DFT results

Calculations on K2AgCuTe2 (No. 187) with DFT (PBEsol) yield a bulk modulus K of 30 GPa.

With r2SCAN+D3(BJ), we obtain for rock-salt MgSe an ε(0) of 16.

With DFT (r2SCAN), we obtain for GeSi5C6 (No. 146) an ε(0) of 10.

With PBE0, we obtain for ordered Cd0.8Zn0.2S0.4Te0.6 (No. 160) a calculated energy band gap of 1.6 eV.